Simulation summary

We ran r²SCAN+rVV10 on GeO2 (P41212, #92) and found that its G is 26 GPa and its elastic modulus (E) is 56 GPa. Experiment gives GeO2 (amorphous) a shear modulus of 18 GPa. Experiment gives GeO2 (amorphous, vitreous) a Young's modulus of 43.3 GPa (298 K). When MgZrN2 (P4/mmm, #123) is calculated with r2SCAN meta-GGA, the G is 160 GPa and the elastic modulus (E) is 385 GPa. When RbSi3As3 (P2/m, #10) is calculated with r2SCAN meta-GGA, the G is 19 GPa and the elastic modulus (E) is 48 GPa. When rocksalt EuSe is calculated with r2SCAN meta-GGA, the G is 34.1 GPa and the elastic modulus (E) is 82 GPa. We ran r2SCAN meta-GGA on Na2UTiO6 (P21/c, #14) and found that its G is 72.4 GPa and its elastic modulus (E) is 179 GPa. We ran GGA-PBE on VOs3 (P63/mmc, #194) and found that its G is 164.4 GPa and its elastic modulus (E) is 425 GPa. When ZrVP (Pnma, #62) is calculated with GGA-PBE, the G is 108 GPa and the elastic modulus (E) is 269 GPa. When Nb9O18I10 (C2/m, #12) is calculated with r²SCAN+rVV10, the G is 14 GPa and the elastic modulus (E) is 34 GPa. We ran r²SCAN+rVV10 on Ba5Ru2O9Br2 (P63/mmc, #194) and found that its G is 19 GPa and its elastic modulus (E) is 49 GPa. When CrPO4 (Cmmm) is calculated with r²SCAN+U, the G is 166 GPa and the elastic modulus (E) is 414 GPa. When Ti3Cu (Pm-3n, #223) is calculated with GGA-PBE, the G is 54 GPa and the elastic modulus (E) is 140 GPa. When NaPt2AlO6 (C2) is calculated with r²SCAN+rVV10, the G is 44 GPa and the elastic modulus (E) is 109 GPa. We ran GGA-PBE on ScNiAl2 (Cmcm, #63) and found that its G is 65 GPa and its elastic modulus (E) is 161 GPa. When Cs2CuPdF6 (I4/mmm, #139) is calculated with r²SCAN+rVV10, the G is 32 GPa and the elastic modulus (E) is 81 GPa. When MoNiP8 (P-31c, #163) is calculated with GGA-PBE, the G is 105 GPa and the elastic modulus (E) is 252 GPa. When HfNiSi (Pnma) is calculated with r2SCAN meta-GGA, the G is 115 GPa and the elastic modulus (E) is 285 GPa. When NaNO3 (R3m) is calculated with GGA-PBE, the G is 8.7 GPa and the elastic modulus (E) is 23 GPa. When NaNO3 (nitratine, R-3c) is measured, the shear modulus is 12 GPa (single crystal, 298 K, isotropic average). When YNiP (P63/mmc, #194) is calculated with r2SCAN meta-GGA, the G is 65 GPa and the elastic modulus (E) is 168 GPa. When CsSb2F11 (P21/c, #14) is calculated with r²SCAN+rVV10, the G is 9 GPa and the elastic modulus (E) is 24 GPa. We ran r2SCAN meta-GGA on Ca6GaSiN2 (Fm-3m, #225) and found that its G is 48 GPa and its elastic modulus (E) is 113 GPa. When chalcopyrite BeCN2 (I-42d) is calculated with r2SCAN meta-GGA, the G is 308 GPa and the elastic modulus (E) is 706 GPa. We ran r2SCAN meta-GGA on Hf2FeCo3Si4 (P-4m2, #115) and found that its G is 118.4 GPa and its elastic modulus (E) is 298 GPa. When SmZn3 (Pnma, #62) is calculated with GGA-PBE, the G is 33.7 GPa and the elastic modulus (E) is 87 GPa. We ran r2SCAN meta-GGA on Ti4NiCd (P4/mmm, #123) and found that its G is 44 GPa and its elastic modulus (E) is 117 GPa. When HfNbBe2B2 (P63/mmc) is calculated with r2SCAN meta-GGA, the G is 200 GPa and the elastic modulus (E) is 455 GPa. When Rb2Zr(BO3)2 (R-3m, #166) is calculated with r2SCAN meta-GGA, the G is 40 GPa and the elastic modulus (E) is 101 GPa. We ran r²SCAN+rVV10 on Sr4Ag2C6Se5 (P-1, #2) and found that its G is 31 GPa and its elastic modulus (E) is 81 GPa. When Al5CrO6(OH)6 (Cm, #8) is calculated with r²SCAN+U, the G is 73 GPa and the elastic modulus (E) is 180 GPa. We ran r2SCAN meta-GGA on Gd2Ru3Ir (P63/mmc, #194) and found that its G is 41 GPa and its elastic modulus (E) is 114 GPa. When HfPt3 (P63/mmc, #194) is calculated with GGA-PBE, the G is 93.8 GPa and the elastic modulus (E) is 248 GPa. When LaMgIrIn4 (P4/mmm, #123) is calculated with r2SCAN meta-GGA, the G is 45.4 GPa and the elastic modulus (E) is 113 GPa. We ran r2SCAN meta-GGA on ScNbVB6 (P-6m2, #187) and found that its G is 230 GPa and its elastic modulus (E) is 525 GPa.